First-principles data

* C on Si's site with added F near the interface of nitrided SiO2 on the polar faces of 4H-SiC, 5.8 Å into the 4H-SiC from interface 1, the Si face, (0001), of 4H-SiC against nitrided SiO2: r²SCAN (remark: one site in one model; not checked against measurements) ΔE_r for passivation at E_F = (E_c + E_v)/2 of 4H-SiC (atoms exchanged with F2 molecules, negative = exothermic) 0.90 eV, passivation reaction energy (negative if exothermic) from HF, releasing 1/2 H2, Fermi level at mid-gap of 4H-SiC 3.72 eV
* O vacancy with 2 F atoms added near the interface between SiO2 and the polar faces of GaN, 1.4 Å into the amorphous SiO2 from interface 2, the N face, (000-1), of GaN against SiO2: HSE06 (remark: one site in one model; includes a wider rearrangement of the stack; not checked against measurements) passivation reaction energy relative to F2 molecules, with the Fermi level at GaN midgap (negative if exothermic) -6.14 eV, passivation reaction energy (negative if exothermic) from 2 HF, releasing H2 (Fermi level at mid-gap of GaN) -0.33 eV
* Sn_In with added F near the a-HfO2/a-In2O3 interface, 0.3 Å into the amorphous In2O3 from interface 1: r²SCAN (remark: one site in one model; its depth differs with its charge; not checked against measurements) energy of reaction for passivation, atoms referenced to F2 molecules, Fermi energy at midgap of a-In2O3 (negative = exothermic) -1.99 eV, ΔE_pass for HF → passivated defect + 1/2 H2, E_F at midgap of a-In2O3 (negative = exothermic) 0.83 eV
* N vacancy with 2 F atoms added near the interface between Si3N4 and the polar faces of GaN, 1.4 Å into the GaN from interface 1, the Ga face, (0001), of GaN against Si3N4: HSE06 (remark: one site in one model; the defect moves or rebonds away from this site; not checked against measurements) passivation reaction energy relative to F2 molecules, with the Fermi level at GaN midgap (negative if exothermic) -7.04 eV, passivation reaction energy (negative if exothermic) from 2 HF, releasing H2 (Fermi level at mid-gap of GaN) -1.23 eV
* an S vacancy with added F near the interface of amorphous HfO2 on monolayer WS2, 1.5 Å into the monolayer WS2 from interface 1: HISS (remark: one site in one model; not checked against measurements) E_pass with F2 molecules, E_F at midgap of monolayer WS2, negative means exothermic -3.46 eV, passivation reaction energy (negative if exothermic) from HF, releasing 1/2 H2 (Fermi level at mid-gap of monolayer WS2) -0.42 eV
* N vacancy with added F near the Si3N4/Si(001) interface, 0.3 Å into the amorphous Si3N4 from interface 1: HSE06 (remark: one site in one model; the defect moves or rebonds away from this site; includes a wider rearrangement of the stack; its depth differs with its charge; not checked against measurements) energy of the passivation reaction with respect to free F2 molecules, for a Fermi level at the center of the Si bandgap (negative values exothermic) -5.78 eV, passivation energy with HF, releasing 1/2 H2 (negative if exothermic, Fermi level at Si midgap) -2.88 eV
* F-decorated V_N near the interface between Al2O3 and GaN(0001), 6.2 Å into the GaN from interface 2, the N face, (000-1), of GaN against Al2O3: HISS (remark: one site in one model; not checked against measurements) passivation reaction energy relative to F2 molecules, with the Fermi level at GaN midgap (negative if exothermic) -4.58 eV, passivation energy ΔE_pass with HF as precursor and 1/2 H2 as by-product (negative = exothermic), E_F at midgap of GaN -1.54 eV